Calculated properties

| compound | symmetry | case | theory | remark | result | experimental value |
|---|---|---|---|---|---|---|
| Pd<sub>2</sub>Ru<sub>3</sub>Ta<sub>3</sub> | Pmmm | biaxial ε<sub>∥</sub> = -1.5%, (100) plane | GGA-PBEsol | - | mean density of states in a window of roughly ±0.2 eV centred on E<sub>F</sub> 0.719 states/eV per atom; ΔE vs. the undeformed cell 8.771 meV per atom; average in-plane stress (tensile positive) -6.189 GPa | - |
| Ca<sub>2</sub>N<sub>2</sub>Cl | C2/c | - | r2SCAN meta-GGA | - | mean density of states in a window of roughly ±0.2 eV centred on E<sub>F</sub> 0.314 states/eV per atom | - |
| GaTi<sub>2</sub>N MAX phase | - | under uniaxial strain of +0.75% in the [0001] direction | TASK | - | mean density of states in a window of roughly ±0.2 eV centred on E<sub>F</sub> 0.371 states/eV per atom | - |
| Pd3Ag2Sb | Cmmm | - | optB88-vdW | - | mean density of states in a window of roughly ±0.2 eV centred on E<sub>F</sub> 0.466 states/eV per atom | - |
| AlCs<sub>2</sub>F<sub>6</sub> | P-3m1 | at 15 GPa | BEEF-vdW | doubtful: the average over energy may be far from the value at the Fermi level itself, and can even change the other way | mean density of states in a window of roughly ±0.2 eV centred on E<sub>F</sub> 1.455 states/eV per atom | - |
| PbBaNCl | Pmm2 | - | DFT-LDA | - | mean density of states in a window of roughly ±0.2 eV centred on E<sub>F</sub> 0.277 states/eV per atom; mean Fermi velocity ⟨v<sub>F</sub>⟩ 4.154 10⁵ m/s | - |
| CsAuF4 | P4/mmm | - | GGA-PBEsol | - | mean density of states in a window of roughly ±0.2 eV centred on E<sub>F</sub> 0.158 states/eV per atom | - |
| URhAl | P-62m | +2.25% uniaxial strain along [0001], other dimensions held | r2SCAN meta-GGA | - | mean density of states in a window of roughly ±0.2 eV centred on E<sub>F</sub> 0.935 states/eV per atom; spin polarization near the Fermi level 42.14 %; largest atomic spin magnetic moment 2.210 μ_B | unstrained URhAl (ZrNiAl type, P-62m): ordered moment = 0.94 μB (for U, polarized neutron diffraction) |